r2SCAN+rVV10 predicts that one Sr adatom on free-standing monolayer h-BN with a four-atom hole (one N and its three neighbours) whose 6 rim atoms each carry one H (where it lands) (remark: this method missed its lab check) has a distance from the sheet's mid-plane of 3.07 Å.
one-shot HSE06 on r2SCAN+rVV10 orbitals and geometries predicts that an unsupported (100)-oriented slab of 6 cation layers from the P42/mnm body-centred tetragonal polymorph of ZnO (indexed on a 5.5 × 5.5 × 3.3 Å cell, 2×1 cell, with 2 H2O taken up on each face per 36 Å² cell) (remark: the same calculation in r2SCAN+rVV10 missed its lab check) has a surface energy (mean of both faces, relative to the crystal and free H2O at 0 K) of -0.13 J/m² and an energy change from the bare film (per H2O taken up, negative if favorable) of -0.892 eV.
PBEsol on rescaled r2SCAN geometries predicts that the Al_Ru–S_Ru defect pair in hexagonal Ru [P6_3/mmc] (96-site supercell, 3.63 Å apart, on lattice sites 3.79 Å apart, sharing 2 host neighbours) (remark: the same calculation in r2SCAN missed its lab check on indium's pairs in Cu and Ag; the interaction reaches far, so further shells and periodic images may matter) has a binding energy (positive if they attract) of 0.003 eV.
r2SCAN ΔSCF predicts that a metal with a share of the trapped electrons at an O vacancy holding one H (charge -1; with two electrons trapped on metals) in amorphous indium gallium zinc oxide with an atomic ratio of In:Ga:Zn = 1:3:2 (remark: not checked against measurements; a learned potential made the glass; without the cell's charged background, about 0.2 eV higher per unit of positive charge; some sites may ionize in a larger cell; some sites include a lasting rearrangement of the glass; most sites are probably less stable than at charge +1) has a core-level In 3d binding-energy shift (relative to its element's mean in the defect-free film, mean over 13 sites where that is In) of -0.50 eV, a core-level In 3d binding-energy shift (relative to its element's mean in the defect-free film, lowest of 13 sites where that is In) of -1.00 eV, a core-level In 3d binding-energy shift (relative to its element's mean in the defect-free film, highest of 13 sites where that is In) of -0.18 eV, a core-level In 3d binding-energy shift (relative to its element's mean in the defect-free film, mean over the 5 sites where it's bonded to 3 O) of -0.56 eV, a core-level In 3d binding-energy shift (relative to its element's mean in the defect-free film, mean over the 8 sites where it's bonded to 4 O) of -0.46 eV and a core-level Zn 2p binding-energy shift (relative to its element's mean in the defect-free film, mean over 11 sites where that is Zn) of -0.14 eV.
DFT-r2SCAN gives wurtzite-structure AlN containing 12.5 at.% gallium and 12.5 at.% lutetium relative to total cations (stress-free, one quasi-random Al36Ga6Lu6N48 cell, uniform polarization reversal through the layered hexagonal structure) (remark: not checked against measurements) a switching barrier of 239.9 meV per formula unit, an energy of the reversed state relative to the start, with the dopants left in place of -1.3 meV per formula unit and a spontaneous polarization (half the charge switched along c) of 126.3 μC/cm².
optB88-vdW//rev-vdW-DF2 predicts that PtCl2(CO)2 adsorbed on silicon-terminated PtSi(011) (lattice axes b < a < c) with a precoverage of 5.7 I per nm² (1.58 nm² cell) (remark: the same calculation in rev-vdW-DF2 missed its lab check on clean surfaces; the surface itself rearranges; it may split as it lands; a pose with a barely broken bond is lower; an adsorbed state may be short-lived; the clean surface was searched harder than the layer; it binds differently on the clean surface) has a change in adsorption energy from the clean surface (positive if weaker) of 1.11 eV.
B3LYP-D4/C-PCM predicts that the second transition state in the aqueous cleavage of the In-As bond of In(OH)2(H2O)-AsH2 (a cluster model of InAs) by acid hydrolysis with H3O⁺ (4 further explicit waters, etchant at 1 mol/L, hydrolysis; at this point: In-As breaks) has a In-As distance (bond to the leaving group) of 3.280 Å and a magnitude of the imaginary frequency of 41 cm-1.
HSE06 on r2SCAN geometries predicts that an O atom (bonded to 1 In, 1 Ga and 1 Zn; 2.64 Å from the defect) at an O vacancy holding two H (charge 0; as two H on metals; the missing O was bonded to 2 Ga and 1 Zn; nearest metals Ga at 1.7 Å, Zn at 2.6 Å, Ga at 2.6 Å, Ga at 3.1 Å and Ga at 3.1 Å) in amorphous indium gallium zinc oxide with an atomic ratio of In:Ga:Zn = 1:2:1 (remark: such values missed their lab check; a learned potential made the glass; includes a lasting rearrangement of the glass) has a quadrupole coupling C_Q of ¹⁷O of 5.56 MHz.
DFT-r2SCAN gives an O atom (bonded to 2 Ga and 1 Zn; 2.99 Å from the defect) at an O vacancy with one H 2.9 Å away (charge -1; as H on metal; the missing O was bonded to 1 In, 1 Ga and 2 Zn; the metals nearest to the vacant site are Ga at 1.7 Å, In at 1.9 Å, Zn at 2.2 Å, Zn at 2.3 Å and In at 3.6 Å) in amorphous In-Ga-Zn oxide (In:Ga:Zn = 3:2:1) (remark: not checked against measurements; a learned potential made the glass; it may ionize in a larger cell; metals trap two of the electrons, and in HSE06 such forms are almost never as stable as charge +1; without the cell's charged background, about 0.2 eV higher per unit of positive charge; with the core hole its sign may differ) an initial-state O 1s binding-energy shift (relative to its element's mean in the defect-free film) of -0.26 eV and an initial-state O 1s binding-energy shift (relative to the same atom without the defect) of -0.32 eV.
rev-vdW-DF2 predicts that an ordered monolayer of the phosphonic acid C8H19O3P (R-PO(OH)2 → RPO3H* + ½ H2, R = octyl) on bare NiAl(110) (remark: this kind of calculation missed its lab check) has a packing density with the lowest energy per molecule (out of 3.46 and 4.33) of 4.33 molecules/nm².
HSE06 on r2SCAN geometries predicts that an O atom (bonded to 2 In and 1 Zn; to 2 In and 2 Zn without the defect; 1.80 Å from the defect) at interstitial H (charge +1; as a hydroxyl; nearest metals In at 2.7 Å, Zn at 2.9 Å, In at 3.0 Å, Zn at 3.0 Å and In at 3.0 Å) in amorphous In-Ga-Zn oxide (In:Ga:Zn = 2:2:1) (remark: such values missed their lab check; a learned potential made the glass; includes a lasting rearrangement of the glass) has a quadrupole coupling C_Q of ¹⁷O of 3.82 MHz.
rev-vdW-DF2 predicts that SiBr2N(CH3)2 adsorbed on Mo/Si-terminated tetragonal MoSi2(110) (remark: this method missed its lab check; some starts fell apart, so it may be short-lived) has a formation energy (against CH4(g), NH3(g), SiH4(g), HBr(g) and H2(g)) of -2.04 eV.